DFT results

HSE06 on r2SCAN geometries predicts that an In atom (bonded to 5 O; to 4 O without the defect; 2.71 Å from the defect) at an O vacancy holding two H (charge +2; as one H on metal and a hydroxyl; the missing O was bonded to 2 In and 2 Ga; nearest metals Ga at 1.8 Å, In at 2.4 Å, Ga at 2.4 Å, In at 2.4 Å and Ga at 3.4 Å) in amorphous In-Ga oxide (In:Ga = 3:1) (remark: such values missed their lab check, which had only other elements; a learned potential made the glass) has a nuclear quadrupole interaction constant C_Q(¹¹⁵In) of -404 MHz.
DFT-r2SCAN gives an In atom (bonded to 6 O at 2.07 to 2.62 Å) in a-In-Zn-O (cation ratio In:Zn = 1:1) (quenched structure 7, no defects) (remark: such values missed their lab check, which had only other elements; a learned potential made the glass) a nuclear quadrupole interaction constant C_Q(¹¹⁵In) of 281 MHz and an asymmetry parameter of the nuclear quadrupole interaction of 0.36.
DFT-r2SCAN gives an In atom (bonded to 6 O; to 5 O without the defect; 3.77 Å from the defect) at an O vacancy holding one H (charge -1; as H on metal; the missing O was bonded to 2 In and 2 Zn; nearest metals Zn at 1.7 Å, In at 2.2 Å, Zn at 2.3 Å, In at 2.6 Å and Zn at 3.7 Å) in In-Ga-Zn oxide (amorphous, 3:1:1 metal atomic ratio) (remark: such values missed their lab check, which had only other elements; a learned potential made the glass; it may ionize in a larger cell; metals trap two of the electrons, and in HSE06 such forms are almost never as stable as charge +1) a nuclear quadrupole interaction constant C_Q(¹¹⁵In) of 246 MHz and an asymmetry parameter of the nuclear quadrupole interaction of 0.78.
LAK on r2SCAN geometries predicts that an In atom (with a share of the trapped electrons; neighbours O at 2.08, 2.12 and 2.17 Å; nearest metal Ga at 2.51 Å; 5.37 Å from the defect) at an O vacancy holding one H (charge -1; as H on metal; the missing O was bonded to 3 Ga; nearest metals Ga at 1.6 Å, Ga at 2.1 Å, Ga at 2.9 Å, In at 3.1 Å and In at 3.4 Å) in a-In-Ga-O (cation ratio In:Ga = 1:2) (remark: such values missed their lab check, which had only other elements; a learned potential made the glass; metals trap two of the electrons, and in HSE06 such forms are almost never as stable as charge +1; includes a lasting rearrangement of the glass) has a nuclear quadrupole interaction constant C_Q(¹¹⁵In) of -425 MHz and an asymmetry parameter of the nuclear quadrupole interaction of 0.59.
HSE06 on r2SCAN geometries predicts that an In atom (bonded to 5 O; 3.53 Å from the defect) at interstitial H (charge +1; as a hydroxyl; nearest metals Zn at 2.3 Å, Ga at 2.5 Å, Zn at 2.5 Å, In at 2.7 Å and Ga at 2.9 Å) in In-Ga-Zn oxide (amorphous, 2:1:2 metal atomic ratio) (remark: such values missed their lab check, which had only other elements; a learned potential made the glass) has a nuclear quadrupole interaction constant C_Q(¹¹⁵In) of 241 MHz.
DFT-r2SCAN predicts that an In atom (bonded to 5 O at 2.06 to 2.22 Å) in amorphous In-Ga oxide (In:Ga = 2:1) (defect-free, quenched sample 6) (remark: such values missed their lab check, which had only other elements; a learned potential made the glass; the sign means little, as η is near 1) has a nuclear quadrupole interaction constant C_Q(¹¹⁵In) of -179 MHz and an asymmetry parameter of the nuclear quadrupole interaction of 0.93.
HSE06 on r2SCAN geometries predicts that an In atom (bonded to 4 O and 1 H; to 4 O without the defect; 1.94 Å from the defect) at interstitial H (charge -1; as H on metal; nearest metals In at 1.8 Å, In at 1.9 Å, In at 2.1 Å, Zn at 3.1 Å and In at 3.4 Å) in a-In-Zn-O (cation ratio In:Zn = 5:1) (remark: such values missed their lab check, which had only other elements; a learned potential made the glass; the structure isn't a minimum in HSE06; usually not the lowest form at this charge) has a nuclear quadrupole interaction constant C_Q(¹¹⁵In) of -196 MHz.
HSE06 on r2SCAN geometries gives an In atom (neighbours O at 2.01, 2.15, 2.35, 2.36 and 2.50 Å; H at 1.76 Å; nearest metal Zn at 3.07 Å; 1.76 Å from the defect) at an O vacancy holding one H (charge -1; as H on metal; the missing O was bonded to 3 In and 1 Zn; nearest metals In at 1.9 Å, In at 2.1 Å, In at 2.6 Å, Zn at 2.7 Å and In at 2.9 Å) in a-In-Zn-O (cation ratio In:Zn = 2:1) (remark: such values missed their lab check, which had only other elements; a learned potential made the glass; it may ionize in a larger cell; metals trap two of the electrons, and in HSE06 such forms are almost never as stable as charge +1) a nuclear quadrupole interaction constant C_Q(¹¹⁵In) of -451 MHz and an asymmetry parameter of the nuclear quadrupole interaction of 0.55.
DFT-r2SCAN predicts that an In atom (bonded to 6 O; 2.59 Å from the defect) at interstitial H (charge +1; as a hydroxyl; nearest metals In at 2.6 Å, In at 2.6 Å, Ga at 2.6 Å, Ga at 2.7 Å and In at 3.0 Å) in amorphous In-Ga-Zn oxide (In:Ga:Zn = 3:2:1) (remark: such values missed their lab check, which had only other elements; a learned potential made the glass; the sign means little, as η is near 1) has a nuclear quadrupole interaction constant C_Q(¹¹⁵In) of -103 MHz and an asymmetry parameter of the nuclear quadrupole interaction of 0.94.
HSE06 on r2SCAN geometries predicts that an In atom (bonded to 5 O; 3.96 Å from the defect) at an O vacancy (charge +2; the missing O was bonded to 2 In and 1 Zn; nearest metals Zn at 1.9 Å, In at 1.9 Å, In at 2.3 Å, In at 3.1 Å and In at 3.2 Å) in In-Ga-Zn oxide (amorphous, 4:1:1 metal atomic ratio) (remark: such values missed their lab check, which had only other elements; a learned potential made the glass; the sign means little, as η is near 1) has a nuclear quadrupole interaction constant C_Q(¹¹⁵In) of -223 MHz.
LAK on r2SCAN geometries gives an In atom (bonded to 5 O; to 4 O without the defect; 2.54 Å from the defect) at interstitial H (charge -1; as a hydroxyl; nearest metals In at 2.5 Å, In at 2.6 Å, In at 2.8 Å, In at 2.9 Å and In at 3.0 Å) in amorphous In2O3 (remark: such values missed their lab check, which had only other elements; a learned potential made the glass; it may ionize in a larger cell; metals trap two of the electrons, and in HSE06 such forms are almost never as stable as charge +1; includes a lasting rearrangement of the glass) a nuclear quadrupole interaction constant C_Q(¹¹⁵In) of -251 MHz.